{"compound": "WIn2O6", "space_group": "P42/mnm, no. 136", "system": "(001) surface plane, thickness t = 4.8 Å", "method": "DFT (r2SCAN)", "surface energy [J/m^2]": 1.61}
{"compound": "Mo2CoS4", "space_group": "C2/m", "system": "(001) surface, 10.8 Å film", "method": "PET-OMat-S (machine-learned potential)", "surface energy [J/m^2]": 1.63}
{"compound": "NiPt", "space_group": "R-3m", "system": "(10-10) surface, 5.5 Å film", "method": "MEAM (force field)", "surface energy [J/m^2]": 1.87}
{"compound": "TiRh", "space_group": "R-3m", "system": "(11-20) surface, 8.8 Å film", "method": "vdW-DF-cx", "remark": "doubtful: it includes the strain energy of another functional's geometry", "surface energy [J/m^2]": 2.20}